Calculated properties

Crystal & Space group & System & Theory & Remark & Result \\
\hline
the reaction Sc(CH3)Br2* → ScBr2* + CH3* on Al/Sc-terminated Al3Sc(111) & - & - & RPBE//rev-vdW-DF2 & - & activation barrier from the adsorbed reactant 0.61 eV \\
gas-phase ion-pair formation e⁻ + Ti(C5Me5)(OMe)3 → Ti(C5Me5)(OMe)2⁺ + OCH3⁻ + e⁻ & - & - & PBE0-D3(BJ)//ωB97X-D3(BJ) & not checked against measurements & thermochemical threshold energy at 0 K 7.94 eV \\
single Hf-for-Co substitution 4.1 Å under the mixed Al–Co termination of CoAl(110) & - & - & rev-vdW-DF2 & - & height of Hf above the clean surface's top atoms -3.98 Å; displacement of Hf from the lattice site 0.16 Å; distance from Hf to the nearest Al 2.62 Å; distance from Hf to the nearest Co 2.66 Å; Bader charge of Hf 0.79 e; largest displacement of a host atom 0.34 Å \\
amorphous HfO$_2$ film on amorphous InGa$_3$Zn$_2$O$_8$ & - & Ga atom (bonded to 5 O at 1.83 to 2.11 Å; 2.2 Å from the defect's centre; 2.5 Å into the amorphous InGa3Zn2O8 from the interface) at an O vacancy (charge +2; 2.5 Å into the amorphous InGa3Zn2O8 from the interface) in a stack & PBEsol ΔSCF on HSE06 geometries & atoms' shifts narrowly missed their lab check; one small model of the interface; includes a wider rearrangement of the stack & core-level Ga 2p binding-energy shift (relative to the mean line inside the amorphous InGa3Zn2O8 without the defect) 0.15 eV; initial-state part of the Ga 2p shift (relative to the mean line inside the amorphous InGa3Zn2O8 without the defect) 0.17 eV; final-state (screening) part of the Ga 2p shift (relative to the mean line inside the amorphous InGa3Zn2O8 without the defect) -0.02 eV \\
5-atom Cu cluster on bare Si0.5Ge0.5(100), with buckled dimers (p(2×2)) & - & lowest-energy non-flat-lying structure & r²SCAN+rVV10 & an atom lies within the surface & shortest Cu-Cu distance within the cluster 2.38 Å; shortest distance to a surface Si atom 2.35 Å; net Bader charge on the cluster 0.26 e; net Hirshfeld spin moment on the cluster 0.0 μB; adhesion energy against the free cluster frozen in this shape (positive if bound) 9.76 eV \\
the reaction NH* + O* → OH* + N* on Cu(111) & - & - & harmonic transition-state theory on optB88-vdW//rev-vdW-DF2 & the same calculation in rev-vdW-DF2 missed its lab check on barriers & log10 of the forward rate constant in s⁻¹ (200 °C, per site at unit coverages) -2.0; log10 of the forward rate constant in s⁻¹ (300 °C, per site at unit coverages) 0.6; log10 of the forward rate constant in s⁻¹ (400 °C, per site at unit coverages) 2.5; log10 of the backward rate constant in s⁻¹ (300 °C, per site at unit coverages) 6.2 \\
amorphous InGaZnO4 of low density (5.24 g/cm³) & - & In atom (bonded to 6 O at 2.05 to 2.61 Å), defect-free, quenched sample 8 & r²SCAN with semicore states & such values missed their lab check, which had only other elements; a learned potential made the glass & quadrupole coupling C_Q of ¹¹⁵In -215 MHz \\
Nb & Im-3m & Ca on Nb's site at the coherent twin boundary on (112), after sliding sideways from the ideal structure & r2SCAN & not checked against measurements; the reference site may not be converged & segregation energy (on the site nearest the fault plane, negative if bound) -0.208 eV \\
reaction Al(CH3CH(CH3)O)(N(CH3)2)2* → Al(N(CH3)2)2* + CH3CH(CH3)O* on Al-terminated γ-TiAl(110) & - & - & harmonic transition-state theory on r²SCAN+rVV10//rev-vdW-DF2 & the same calculation in rev-vdW-DF2 missed its lab check on barriers; the slab's lower magnetic state isn't used & log10 of the forward rate constant in s⁻¹ (200 °C) 4.6; log10 of the forward rate constant in s⁻¹ (300 °C) 6.2; log10 of the forward rate constant in s⁻¹ (400 °C) 7.3; log10 of the backward rate constant in s⁻¹ (300 °C, per site at unit coverages) 5.6; log10 of the reaction probability per collision from the gas (300 °C) 0.0 \\
amorphous In-Ga oxide (In:Ga = 3:1) & - & H atom (neighbours Ga at 1.64 Å (which has 3 O), In at 2.25 Å (5 O); nearest O at 2.69 and 2.70 Å) at an O vacancy holding one H (charge -1; as H on metal; the missing O was bonded to 3 In and 1 Ga; nearest metals Ga at 1.6 Å, In at 2.3 Å, In at 2.6 Å, In at 3.0 Å and In at 3.6 Å) & r2SCAN & such values missed their lab check, which had only other elements; a learned potential made the glass; it may ionize in a larger cell; metals trap two of the electrons, and in HSE06 such forms are almost never as stable as charge +1 & quadrupole coupling C_Q of ²H 0.058 MHz; field-gradient asymmetry η 0.34 \\
ScF$_3$(100) at its fivefold site & - & reaction Sc(HCOO)* + 2 F* → Sc vacancy + ScF2(HCOO)(g) at a top Sc atom (originally bonded to 5 F), surface area of 1.62 nm² per cell & ωB97M-V//r²SCAN+rVV10 & not checked against measurements; the vacancy's form may be peculiar to r2SCAN+rVV10 & desorption energy of the etch product 5.90 eV \\
Mo((CH3)3CN)2(N(CH3)2)2 adsorbed on Mo(110) precovered with 14.3 Si per nm² & - & in-plane cell area 1.75 nm² & rev-vdW-DF2 & an adsorbed state may be short-lived & shortest bond from adsorbate Mo to surface Si 2.81 Å; shortest bond from adsorbate N to surface Si 1.92 Å; C-C bond length within the adsorbate 1.54 Å; longest Mo-N bond length within the adsorbate 2.32 Å; longest C-N bond length within the adsorbate 1.49 Å \\